Simulation summary

1. a-InGaZnO₄ model prepared by cooling at 3 K/ps, O atom (neighbours Zn at 2.05 Å (which has 4 O), In at 2.13 Å (5 O), In at 2.18 Å (5 O), In at 2.27 Å (4 O); 2.99 Å from the defect) at an O vacancy (charge +1; the missing O was bonded to 3 In; nearest metals In at 2.1 Å, In at 2.2 Å, In at 2.3 Å, Zn at 2.9 Å and Ga at 3.4 Å): DFT-r2SCAN (remark: a learned potential made the glass; this form is never the stable one in HSE06) l = 0 component of the spin population in the atom's PAW augmentation sphere 0.013 electrons, spin-up minus spin-down p occupancy of the atom's PAW sphere 0.064 electrons
2. EI fragmentation GaF₃(C₂H₄) + e⁻ → [C₂H₄]⁺ + GaF₃ + 2e⁻ (gas phase): ωB97M-V//ωB97X-D3(BJ) (remark: not checked against measurements) 0 K thermochemical threshold energy 10.95 eV
3. bilayer of a-Al₂O₃ on top of a-SiO₂, Al atom (bonded to 4 O at 1.68 to 1.89 Å; 1.9 Å from the defect's centre; 0.9 Å into the amorphous Al2O3 from the interface) at an O vacancy (charge +2; 1.2 Å into the amorphous Al2O3 from the interface) in a stack: HSE06 ΔSCF (remark: atoms' shifts narrowly missed their lab check; one small model of the interface; includes a wider rearrangement of the stack; the frozen core made Al's shifts 12% off in test molecules) EB(Al 2p, with defect) − EB(Al 2p, same atom without defect) 2.01 eV
4. gaseous CF3C≡CF, name: tetrafluoropropyne: r2SCAN-D4//ωB97X-D3(BJ) (remark: this method's mean absolute error is over its lab check's limit) vertical ionization energy 11.62 eV, adiabatic electron affinity Eea 1.05 eV
5. gas-phase ligand exchange Rh(acac)(cod) + BH3 → RhH(cod) + BH2OC(CH3)(CHC(CH3)(O)), acac: acetylacetonate, cod: 1,5-cyclooctadiene: PBE0-D3(BJ)//ωB97X-D3(BJ) (remark: not checked against measurements) enthalpy of reaction at 298 K -6.7 kJ/mol
6. an O vacancy holding two H in amorphous Ga-Zn oxide (Ga:Zn = 1:5), mean over sites, Fermi level at the conduction band minimum, against ½O2 and ½H2: DFT-HSE06 (remark: a learned potential made the glass; not checked against measurements) formation energy in charge state +2 3.28 eV, formation energy in charge state 0 3.34 eV
7. cobalt monosilicide (CoSi) (P2₁3), suspended (100)-oriented film, 0.66 nm in thickness,, 12 atomic layers, both faces Co/Si-terminated and cut 0.87 Å above the next Co/Si layer, 300 K, current along the more conductive in-plane <100> axis: RPBE on rescaled r2SCAN geometries (remark: not checked against measurements; functionals differ widely on its moments; very sensitive to the Fermi level) width-normalized ballistic conductance at ΔEF = -0.2 eV 3.83 G₀/nm, width-normalized ballistic conductance at ΔEF = -0.1 eV 2.53 G₀/nm, width-normalized ballistic conductance at ΔEF = +0.1 eV 4.08 G₀/nm, width-normalized ballistic conductance at ΔEF = +0.2 eV 3.84 G₀/nm
8. the gas-phase reaction Ti(N(CH3)2)4 → Ti(CH3NCH2)(N(CH3)2)2 + HN(CH3)2: r2SCAN-D4//PBE0-D3(BJ) (remark: not checked against measurements) reaction enthalpy at 298 K 212.1 kJ/mol
9. zinc-blende gallium arsenide (F4̄3m), interstitial ruthenium atom (Ruᵢ), charge +2: DFT-r2SCAN (remark: such values missed their lab check, which had only other elements; one k-point can split like atoms by about 0.3 eV) initial-state Ga 2p core-level binding-energy shift relative to the perfect crystal, averaged over 4 atoms 2.6 Å from the defect center 0.62 eV, initial-state Ga 2p core-level binding-energy shift relative to the perfect crystal, averaged over 5 atoms 4.7 Å from the defect center 0.48 eV
10. gaseous NbMe⁻, anion of: methylniobium: ωB97M-V//ωB97X-D3(BJ) (remark: a ground state's spin is unsure) ground state multiplicity M 4
11. amorphous In-Ga mixed oxide with a molar In-to-Ga ratio of 1:1, O atom (neighbours Ga at 1.83 Å (which has 4 O), In at 2.05 Å (5 O), In at 2.19 Å (6 O); 2.9 Å from the defect) at an O vacancy (charge 0; the missing O was bonded to 3 In; nearest metals In at 1.7 Å, In at 1.9 Å, In at 2.6 Å, Ga at 3.4 Å and Ga at 3.5 Å): LAK ΔSCF on r2SCAN geometries (remark: not checked against measurements; a learned potential made the glass) O 1s binding energy relative to the average for oxygen in the defect-free film -0.22 eV
12. Rh(C2H4)2(acac) adsorbed on Rh(111) precovered with 23.5 B per nm², 1.57 nm² cell, acac: acetylacetonate: rev-vdW-DF2 (remark: this method missed its lab check on clean surfaces; an adsorbed state may be short-lived; the layer has a lower arrangement that the search missed; the search may have missed a lower arrangement of the layer) adsorption energy, with more negative values meaning stronger binding -2.04 eV
13. perovskite phase of PbZrO₃, stress-free, space group R3c, pseudocubic axes a ≤ b ≤ c: DFT-PBEsol (remark: not checked against measurements) mean interoctahedral B–X–B bond angle 159.9 °, maximum absolute deviation of the lattice angles α, β, γ from 90° 0.3 °
14. Mo(NtBu)2(NMe2)2 adsorbed on β-Si3N4(0001) with 6.0 F and 6.0 NH per nm², coverage 0.67 per nm², intact: ωB97M-V//r2SCAN+rVV10 (remark: not checked against measurements) Ead (negative values indicate attraction to the surface) -0.83 eV
15. gas-phase MoI₄ + NH₃ → MoH(NH₂)I₄ oxidative addition transition state, triplet path: ωB97X-D3(BJ) N-H distance (breaking bond) 1.83 Å, Mayer bond order (MBO) of the N–H bond being broken 0.11, length of the developing molybdenum–nitrogen bond 2.10 Å, Mo–N Mayer bond order (forming bond) 0.64, length of the developing molybdenum–hydrogen bond 1.66 Å, Mo–H Mayer bond order (forming bond) 0.75
16. gaseous Al(iBu)Cl2⁺, doublet, cation of: dichloro(isobutyl)aluminium: ωB97X-D3(BJ) distance between the central Al atom and a coordinating C atom 2.160 Å, distance between the central Al atom and a coordinating Cl atom 2.043 Å, min ∠C-Al-Cl 108 °, maximum bond angle θ(C-Al-Cl) 112 °, θ(Cl–Al–Cl) 134 °
17. F at the symmetric tilt GB in hcp Ru with boundary plane (101̄1) and tilt axis [12̄10], substituting for Ru, 7.6 solute atoms per nm²: LAK + Landauer transport (remark: the same calculation in r2SCAN missed its lab check on pure metals' clean boundaries; the solute changed the boundary's structure) solute contribution to the specific grain boundary resistance 0.461 fΩ m², resistance-area product 0.748 fΩ m², average reflection probability R 54.9 %, Landauer conductance divided by cross-sectional area 0.7338 ×10¹⁵ S/m²
18. the gas-phase dissociative ionization e⁻ + Si(NH3) → Si⁺ + NH3 + 2 e⁻: PBE0-D3(BJ)//ωB97X-D3(BJ) (remark: not checked against measurements) 0 K thermochemical threshold energy 9.28 eV
19. NH₃-facilitated water attack on cluster-modeled SiGe (Si(GeH₃)(OH)₂-GeH₃) with Si-Ge bond rupture in an aqueous medium, 3 further explicit waters, etchant at 1 mol/L, an alternative to the lowest path found, associative path: PBE0-D3(BJ)/SMD//B3LYP-D4 (remark: this method missed its lab check; ωB97M-V's barriers for Ge and SiGe are far above those from measured etch rates) activation free energy at 25 °C (largest rise from the reactants or any earlier minimum) 56.5 kJ/mol
20. neutral Fe atom interacting with a neutral Zr atom in vacuum, lowest electronic state found, classical scattering by the repulsive part of the potential, Fe striking Zr at rest, by laboratory energy: scalar-relativistic r2SCAN (remark: not checked against measurements) nuclear contribution to the stopping cross section at 161 eV 266 eV Å², nuclear contribution to the stopping cross section at 484 eV 526 eV Å², nuclear contribution to the stopping cross section at 1612 eV 1020 eV Å², nuclear contribution to the stopping cross section at 4837 eV 1590 eV Å²
21. wurtzite gallium nitride, germanium–vacancy defect pair (Ge_Ga–V_Ga), charge +1, spin 3/2, about C1 symmetry, nucleus: Ga with 4 N at 1.93 to 1.94 Å, 1.94 Å from the atom with the most spin: r2SCAN on HSE06 geometries (remark: the ground state is unsure; the isotropic part lacks core polarization; in a test radical the isotropic part was over 25% off the all-electron value) Fermi contact term for ⁶⁹Ga -34.7 MHz, axial hyperfine coupling constant b of ⁶⁹Ga (with A∥ = a + 2b) 1.02 MHz
22. OsCp2 adsorbed on hydroxylated α-Al2O3(0001), with 15.3 bridging OH per nm², coverage 0.73 per nm², intact: r2SCAN+rVV10 (remark: not checked against measurements) Ead (negative values indicate attraction to the surface) -0.85 eV
23. gas-phase dissociative electron attachment e⁻ + GeEtCl3 → GeEtCl2 + Cl⁻: B2GP-PLYP-D3(BJ)//ωB97X-D3(BJ) (remark: not checked against measurements) 0 K thermochemical threshold energy 0.49 eV
24. amorphous In-Ga-Zn oxide (In:Ga:Zn = 3:1:2), Zn atom (neighbours O at 1.98, 2.00, 2.01 and 2.06 Å; H at 1.84 Å; nearest metal In at 2.91 Å; 1.84 Å from the defect) at interstitial H (charge 0; as H on metal; nearest metals Zn at 1.8 Å, In at 2.3 Å, In at 2.8 Å, Zn at 3.0 Å and Ga at 3.1 Å): LAK on r2SCAN geometries (remark: a learned potential made the glass; the structure isn't a minimum in HSE06; the isotropic part lacks core polarization; this form is never the stable one in HSE06) isotropic HFCC of ⁶⁷Zn -44.7 MHz, principal ⁶⁷Zn HFCC (smallest in magnitude) -32.5 MHz, intermediate-magnitude principal value of the ⁶⁷Zn hyperfine tensor -46.9 MHz, largest-magnitude principal component of the zinc-67 hyperfine interaction -54.6 MHz
25. vacuum-separated HfO₂ (001) slab containing 4 cation layers and constructed from the monoclinic structure (space group P21/c), with 2 H2O taken up on each face per 26 Å² cell: r2SCAN+rVV10 (remark: not checked against measurements) mean QTAIM charge of the cations in cation plane 1 from the surface (top and bottom averaged) 2.65 e, mean QTAIM charge of the cations in cation plane 2 from the surface (top and bottom averaged) 2.65 e
26. Cl substituting for Ti at the (101) twin boundary in C54 TiSi2, one solute atom per 0.80 nm², with a the shortest axis and c the longest: DFT-r2SCAN (remark: not checked against measurements; a lower, rearranged form isn't counted; the host has moments that may be an artifact) change in ideal work of separation per segregant atom, Rice-Wang thermodynamic model, segregant at its most favourable site on either fracture surface (negative if embrittling) -5.33 eV, areal change in separation energy caused by the solute, for the most favorable site on either fracture surface -1.06 J/m², free surface segregation energy E_seg (bulk TiSi₂ substitutional reference, solute in its lowest-energy site on either fracture surface, exothermic negative) -5.63 eV
27. the gas-phase dissociative ionization e⁻ + RuO2I2 → RuOI2 + O⁺ + 2 e⁻: PBE0-D3(BJ)//ωB97X-D3(BJ) (remark: not checked against measurements; a ground state's spin is unsure) 0 K thermochemical threshold energy 17.80 eV
28. *SiH₂I → *SiHI + *H on the Ni/Si-terminated NiSi(111) facet: harmonic transition-state theory on r2SCAN+rVV10//rev-vdW-DF2 (remark: the same calculation in rev-vdW-DF2 missed its lab check on barriers) log10 of the rate constant of the forward reaction in s⁻¹ at 200 °C 9.5, log10 of the rate constant of the forward reaction in s⁻¹ at 300 °C 10.1, log10 of the rate constant of the forward reaction in s⁻¹ at 400 °C 10.5, log10 of the backward rate constant in site⁻¹ s⁻¹ at 300 °C and unit coverages 4.6
29. O at the Mo(110)/TiN(001) coincidence interface, one solute atom per 0.84 nm², matched at 12:10 surface cells, rotated by 26.2°, TiN strained by -1.9% and -4.1%: DFT-r2SCAN (remark: not checked against measurements; an idealized interface, with no sites tried inside the TiN) solute trapping energy at the most stable trap site relative to an interstitial site in bulk Mo, negative if trapped -2.72 eV
30. zinc oxide (ZnO) (P6₃mc), extrinsic stacking fault (ESF) on (0001), repeated every 50 Å: HSE06 on r2SCAN geometries calculated band gap of the unfaulted crystal 2.544 eV
31. (001)-oriented silicon (2×1 surface, bare apart from the active site), band of the bend of SiH bonded to Ge and two Si (the lower in wavenumber of 2 such; one mode per cell) at the reacting site before the step H* + Cl* → HCl(g) (at the two atoms of one dimer (Si-H and Ge-Cl)), 2.4 nm² cell: DFT-PBEsol (remark: not checked against measurements; rough, from few k-points) IR intensity per cell summed over both in-plane directions 87 km/mol
32. twofold-coordinated N with a dangling bond (bonded to two Si) near the Si₂N₂O/Si(001) interface, 4.6 Å into the amorphous Si2N2O from interface 1, total charge 0, reaction: N-H + H′2 → N-H′ + HH′: RPBE (remark: one path at one site in one model; not checked against measurements) reaction energy, ΔE 0.00 eV